Within HISS, the (100) surface of RbCl2 [I4/mmm] (9.0 Å film) is found to have a calculated bandgap of 4.20 eV.
Within PBEsol, a neutral vacant Mo site (VMo) in Mo2NbTi [No. 225] (vs. pure elements, 32 atoms/cell) is found to have a formation energy of 2.56 eV.
Within LDA, Rh replacing Ge (RhGe) in rutile germanium(IV) oxide [No. 136] (1 in every 8 substituted) (remark: doubtful: differences from other cells or methods may come from unequal k-meshes, smearings or other settings) is found to have a maximum atom-resolved spin moment of 0.523 Bohr magnetons.
A neutral vacant Hg site (VHg) in Cd2HgS4Zn [No. 1] (vs. pure elements, 32 atoms/cell) was studied in r²SCAN+rVV10, where its formation energy equals 3.16 eV.
Within MS-PBEl, MgGa2SnN4 [Pm] is found to have a calculated maximum gap around the Fermi energy of 1.099 eV and a calculated electronic gap between occupied and empty levels of 1.099 eV.
A film with its surfaces parallel to the (010) planes of AgAu5Sc6 (parent-cubic {110} orientation, thickness of about 7 Å, with replacement of the outermost gold by copper) was studied in HSE06 (remark: doubtful), where its mean density of states in a window of roughly ±0.2 eV centred on EF equals 0.705 states/eV per atom.
MgLaPd2Ga [I-4m2] was studied in PBEsol, where its mean density of states in a window of roughly ±0.4 eV centred on EF equals 0.584 states/eV per atom.
Within TASK, the (100) surface of SrBe2PAs [I4mm] (7.4 Å film) (remark: doubtful: the cells may differ in a second way, such as a distortion that only some of them made, so their differences needn't come from the stated change) is found to have a CBM depth below vacuum of 2.79 eV.
Within LDA, CoNi3Pt3 [No. 160] is found to have a total magnetic moment per atom of 0.65 μB per atom.
Nb replacing Zr (NbZr) (4-fold site) in Ge2Zr3 [No. 127] (1 in every 18 substituted) was studied in optB88-vdW, where its mean density of states in a window of roughly ±0.4 eV centred on EF equals 0.703 states/eV per atom.
Within PBEsol, Ba3GaIn2Mg3 [No. 189] is found to have a mean density of states in a window of roughly ±0.4 eV centred on EF of 0.827 states/eV per atom.
A neutral vacant Cu site (VCu) in Au2CuPd5 [No. 139] (vs. pure elements, 32 atoms/cell) was studied in HSE06 (remark: doubtful: it includes the strain energy of another functional's geometry), where its formation energy equals 1.36 eV.
Within r²SCAN+D3(BJ), the (110) surface of ZrRhCuIn [F-43m] (9.1 Å film) is found to have a WF of 4.00 eV.
Within HSE03, Cd6S4TeSe [C2] is found to have a calculated bandgap of 0.20 eV.
Cd6HgSe2Te8Zn3 [No. 6] was studied in AK13, where its hole effective mass (harmonic mean over directions) equals 0.339 m_0.
Within PBEsol, Li6P2SeTe7 [No. 6] (remark: doubtful: the cell and its end members may not have kept one structure) is found to have an energy of mixing ΔE_mix (reference states: Li3PSe4 and Li3PTe4, both in space group Pmn21) of 3.598 meV per atom.
AuZn2Zr [No. 216] was studied in r²SCAN+rVV10+SOC, where its mean density of states in a window of roughly ±0.2 eV centred on EF equals 0.332 states/eV per atom and its ⟨vF⟩ equals 6.703 10⁵ m/s.
Within MS1, Sb4Ta5 [No. 87] is found to have a mean density of states in a window of roughly ±0.4 eV centred on EF of 0.395 states/eV per atom.
La6Ag2Zn [P-3m1] was studied in PET-MAD-S 1.6 (machine-learned potential), where its G_VRH equals 6.39 GPa, its Young's modulus E in the Hill approximation equals 18.11 GPa, its elastic tensor component C11 equals 46.14 GPa, its elastic tensor component C12 equals 32.41 GPa, its elastic tensor component C13 equals 26.44 GPa and its elastic tensor component C33 equals 71.15 GPa.
Within OFR2, the (0001) facet of Ag2Au7 [No. 162] (14.2 Å thick film) is found to have a mean density of states in a window of roughly ±0.2 eV centred on EF of 0.286 states/eV per atom.
Within PBEsol, the (11-20) facet of ordered Hf0.5Zr0.5B2 [No. 191] (6.3 Å thick film) is found to have a WF of 4.18 eV.
The (11-20) facet of FeLa2O6Pd [No. 148] (11.3 Å thick film) was studied in HISS (remark: not the ground state; doubtful), where its CBM depth below vacuum equals 5.06 eV.
Within PBEsol, Ni4GeSi3 [Pmn21] is found to have a cell volume per atom of 12.1 Å³ per atom.
A neutral Se vacancy (site 1 of 3) in Ba2HfSe4 [P21/m] (28-atom cell, from the pure elements) was studied in r2SCAN, where its formation energy equals 4.84 eV.